Computed values

With PET-OMat-S (machine-learned potential), we obtain for CoMnVS4 (Cm) a polycrystalline shear wave velocity of 3.838 km/s and a θ_D from elastic constants of 521.5 K.
With MACE-MPA-0 (machine-learned potential), we obtain for Rb2SrZn2SeS3 (Cm, No. 8) a polycrystalline shear wave velocity of 1.912 km/s and a θ_D from elastic constants of 208.0 K.